Computed values

r2SCAN+rVV10 gives a zero-bias (short-circuit) capacitor with Pt(110) contacts on both faces of a P42/nmc Hf0.5Zr0.5O2(100) layer (8 cation planes thick, ordered alloy, clamped to the polar phase's lattice, pseudocubic indices, fourfold axis in the plane along the polar phase's long axis, fcc Pt strained to fit the film, abrupt single-domain model, at the narrower of its two interfaces) (remark: not checked against measurements; the electrode is strained by up to 5.7%; an electrode reconstructed; the film reconstructed here) a 2D density of O(film)···Pt(electrode) close contacts of 7.6 per nm², a minimum distance between O in the film and Pt in the electrode of 2.02 Å, a mean interfacial bond length between film O and electrode Pt of 2.06 Å, a 2D density of Hf(film)···Pt(electrode) close contacts of 7.6 per nm², a minimum distance between Hf in the film and Pt in the electrode of 2.74 Å and a mean interfacial bond length between film Hf and electrode Pt of 3.23 Å.